Calculated properties

Formula, System, Method, Remark, Quadrupole coupling C_Q of ⁶⁷Zn [MHz]
reduced-density amorphous InGaZnO₄ (ρ = 5.53 g cm⁻³), "Zn atom (bonded to 4 O; 3.95 Å from the defect) at an O vacancy (charge +2; the missing O was bonded to 1 Ga and 3 Zn; nearest metals Ga at 2.3 Å, Zn at 2.6 Å, Zn at 3.1 Å, Zn at 3.5 Å and Ga at 3.6 Å)", HSE06 on r2SCAN geometries, such values missed their lab check; a learned potential made the glass, 23.2